Computed values

1. F3 Ir2 O2 [#15]: DFT (PBEsol) Debye temperature ΘD from the average sound velocity 346.6 K
2. Cd1 Cl2 F2 Rb2 [#139]: DFT (PBEsol) Debye temperature ΘD from the average sound velocity 205.2 K
3. F12 K2 Mn1 Re1 [#166]: SevenNet-0 (machine-learned potential) Debye temperature ΘD from the average sound velocity 154.6 K
4. Co12 Ni1 Pd3 [#187]: PET-OMat-S (machine-learned potential) Debye temperature ΘD from the average sound velocity 434.3 K
5. Ag3 Au5 Ti4 [#44]: PET-OMat-S (machine-learned potential) Debye temperature ΘD from the average sound velocity 211.5 K
6. As2 Ga3 P1 [#12]: DFT (r2SCAN) Debye temperature ΘD from the average sound velocity 298.5 K
7. Cs1 F2 H4 K5 [#12]: hybrid DFT (HSE06) Debye temperature ΘD from the average sound velocity 266.1 K
8. Fe1 Mn1 O8 Ti3 [#8]: MACE-MPA-0 (machine-learned potential) (remark: not the ground state) Debye temperature ΘD from the average sound velocity 463.7 K
9. Tl2Pb2Se3 [C2/m]: DFT (PBEsol) Debye temperature ΘD from the average sound velocity 135.0 K, orientationally averaged effective hole mass (harmonic average) 0.184 mₑ
10. Au1 Cl1 Rb2 [#166]: DFT (PBEsol) Debye temperature ΘD from the average sound velocity 119.2 K
11. Nb2 Si6 Ti1 [#21]: PET-OMat-S (machine-learned potential) Debye temperature ΘD from the average sound velocity 646.4 K
12. Al6 Ni3 Ti1 [#38]: MACE-MPA-0 (machine-learned potential) Debye temperature ΘD from the average sound velocity 410.6 K
13. Zr4CS [P2/m]: DFT (PBEsol) Debye temperature ΘD from the average sound velocity 367.0 K
14. Pb1 Rb4 Sn1 Zn2 [#38]: DFT (PBEsol) Debye temperature ΘD from the average sound velocity 119.5 K
15. Ge3 Te4 [#12]: DFT (PBEsol) Debye temperature ΘD from the average sound velocity 189.0 K
16. Mg2 Rh3 Si1 [#65]: DFT (PBEsol) Debye temperature ΘD from the average sound velocity 466.3 K
17. Cu2 O5 Y2 [#12]: DFT (PBEsol) Debye temperature ΘD from the average sound velocity 461.0 K
18. Au1 Ca1 Ga1 Zn2 [#42]: DFT (r2SCAN) Debye temperature ΘD from the average sound velocity 203.6 K
19. Ag4 Cu1 In1 [#38]: DFT (PBEsol) Debye temperature ΘD from the average sound velocity 208.2 K
20. BaNi2Si [Pmmn]: DFT (PBEsol) Debye temperature ΘD from the average sound velocity 252.3 K
21. Ge1 Si1 Ta1 [#151]: PET-OMat-S (machine-learned potential) Debye temperature ΘD from the average sound velocity 435.1 K
22. Ca2Ti2SO5 [Fmm2]: MACE-MPA-0 (machine-learned potential) Debye temperature ΘD from the average sound velocity 507.5 K
23. Cs1 K2 Pt2 Rb1 Te4 [#5]: SOGGA11 Debye temperature ΘD from the average sound velocity 106.6 K
24. KNaPtAs2 [Cmcm]: MACE-MPA-0 (machine-learned potential) Debye temperature ΘD from the average sound velocity 141.4 K